Simulation summary

Task: estimate the DFT-r2SCAN result for HfTi5C3 (space group C2/m, no. 12).
Answer: calculated E_gap 0.00 eV

Task: estimate the DD-RSH-CAM with spin-orbit coupling result for Sb(BF4)F4 (space group Cmcm, no. 63).
Answer: calculated E_gap 12.06 eV

Task: estimate the DFT-HSE06 result for La36Mo5TeO72 (space group P-1, no. 2).
Answer: calculated E_gap 3.74 eV

Q: What does G0W0 with spin-orbit coupling give for ordered Mg0.25Cd0.25Zn0.5O (space group I-42m, no. 121)?
A: The calculated E_gap is 2.89 eV.

Q: What does r²SCAN+U+rVV10 give for MgCr2F12 (space group P-1)?
A: The calculated E_gap is 0.80 eV.

Q: What does DFT-HSE06 give for Mg4TiN4 (space group Cmcm, no. 63)?
A: The calculated E_gap is 3.11 eV.

Task: estimate the DFT-HSE06 result for AgZn2O(BO3) (space group P2_1/c, no. 14).
Answer: calculated E_gap 2.65 eV

Q: What does DFT-r2SCAN give for GdPt3 (space group Pm-3m, no. 221)?
A: The calculated E_gap is 0.00 eV.

Task: estimate the r²SCANh result for Bi17In6AlO36 (space group P1, no. 1).
Answer: calculated E_gap 3.12 eV

Task: estimate the HSE06+D3 result for Ga4PbSb2Te (space group I-42m, no. 121).
Answer: calculated E_gap 0.46 eV

Measurements on CuNbO3 (C2/m) find a band gap of 2.0 eV (monoclinic).
Task: estimate the DD-RSH-CAM with spin-orbit coupling result for CuNbO3 (space group C2/m, no. 12).
Answer: calculated E_gap 3.11 eV

Q: What does r²SCAN+rVV10 give for Ag2CuPTe4 (space group I-4, no. 82)?
A: The calculated E_gap is 0.00 eV.

Q: What does r²SCAN+rVV10 give for BaPt (space group P6_3/mmc, no. 194)?
A: The calculated E_gap is 0.00 eV.

As measured, Nd2Sn2O7 (Fd-3m) has a band gap of 3.5 eV (pyrochlore).
Q: What does DFT-HSE06 give for Nd2Sn2O7 (space group Fd-3m, no. 227) (remark: 4f levels left out)?
A: The calculated E_gap is 4.44 eV.

Q: What does DFT-HSE06 give for Mg2AuAlS4 (space group I-42m, no. 121)?
A: The calculated E_gap is 2.75 eV.

Task: estimate the DFT-HSE06 result for SrCa11(O2)6F12 (space group P1, no. 1).
Answer: calculated E_gap 5.75 eV